Computed values

Si3H4 (space group I-42d) by r²SCAN → mass density 1.35 g/cm^3, ΔE vs. competing phases 58 meV atom⁻¹, cohesive energy of the solid 3.28 eV/atom
PtCu5Zn3 (space group Imm2) by phonons alone in r2SCAN, at 300 K → electron MFP at 300 K from r²SCAN 13.5 nm
RuAs3 (space group Im-3) by r²SCAN (remark: the magnetic order is undecided) → net magnetic moment μ 0.0 μ_B/atom
wurtzite-derived MnGeN2 by r2SCAN with the gap of HSE06, with independent particles → thin-film extinction coefficient (k) at λ = 193 nm 0.76, thin-film refractive index (n) at λ = 193 nm 2.37
KTlAl2O4 (space group Pbca) by r²SCAN → calculated bandgap energy 3.5 eV
Tl3BiF6 (space group P21/c) by r²SCAN → shear modulus 7 GPa, E 20 GPa
Ba2PbTiO6 (space group Amm2), (100) surface plane by r²SCAN (remark: may be polar) → surface energy per unit area 0.9 J m-2
Lu7BiMo4O24 (space group P1) by r2SCAN+U → shear modulus 72 GPa, E 188 GPa
LiRhCuSb (space group P4/nmm) by PBEsol → shear modulus 36 GPa, E 98 GPa
Ti2InN (space group P6_3/mmc), (10-11) surface plane by r²SCAN → surface energy per unit area 1.7 J m-2
Sr21La6O26 (space group Imm2) by r²SCAN → maximum magnetic moment on an individual atom 0.24 μ_B, magnetisation μ_0M 0.00 T, absolute value of the spin polarization at E_F 0.00 %, magnetic energy difference ΔE = E_other − E_FM (lowest-energy other order) -86 meV per magnetic atom
MoGaAl4 (space group P6322) by r²SCAN → average volume per atom 15 A^3/atom
Sc2Ti4O11 (space group Cc) by r2SCAN with the gap of HSE06, with independent particles → thin-film extinction coefficient (k) at λ = 365 nm 0.00, thin-film refractive index (n) at λ = 365 nm 2.53
Ba3Sn2O6 (space group R3c), gap: G0W0 by the Bethe-Salpeter equation (on r2SCAN's bands, from G0W0's gap) → calculated lowest dipole-allowed excitonic transition energy (using the G_0W_0 gap) 3.35 eV
RuSbAs (space group P21/c), temperature: 300 by Boltzmann equation in r2SCAN+rVV10 → orientation-averaged phonon thermal conductivity at 300 K from r²SCAN Boltzmann transport calculations 20.45 W/(m K), lowest directional κ_L at 300 K (r2SCAN, phonon BTE) 16.57 W/(m K), ratio of κ_L in the most conductive direction to that in the least conductive at 300 K (Boltzmann transport, r²SCAN) 1.38, ⟨Γ/ω⟩ (phonon BTE, r2SCAN, 300 K) 0.30 %, coherence fraction κ_C/(κ_P + κ_C) at 300 K from r2SCAN BTE calculations 1.00 %
ZrGeSi (space group Cmcm) by r²SCAN → shear modulus 90 GPa, E 218 GPa